DFT results

MoNi₂Si₃ [Pmc2₁] / OFR2 / density of states within about 0.4 eV of the Fermi level: 0.263 states/eV per atom
(100) Sr₂MgRhO₆ surface [I4/m], film thickness 8.3 Å / r2SCAN meta-GGA (remark: not the ground state) / net magnetic moment: 0.30 μB/atom
MgIn4Ga4 [I4/mmm], (001) surface, 7.1 Å film / HSE06 hybrid DFT (remark: doubtful: it includes the strain energy of another functional's geometry) / surface energy: 0.34 J/m2
(101̄1) Ca₄Pt₃ surface [R3̄m], film thickness 8.3 Å / r2SCAN meta-GGA / work function: 2.46 eV
(101) Ga₂Sn₂Bi surface [I4/mmm], film thickness 7.5 Å / r2SCAN meta-GGA (remark: doubtful) / work function: 4.00 eV
In₄Al₃As₇ [Imm2], neutral indium vacancy (site 1 of 2), 28-atom host supercell / DFT-LDA / theoretical gap between filled and empty levels: 0.000 eV
MgSc5 [P-6m2], Lu substituting for Sc (site 1 of 3), 1 in 20 / DFT (PBEsol) / substitution energy: 0.07 eV
TeSe2, neutral Te vacancy in a sheet, 36-atom cell / HSE12 (remark: doubtful: the run may have ended in a false, metastable or unconverged electronic or spin state) / ionization energy: 6.19 eV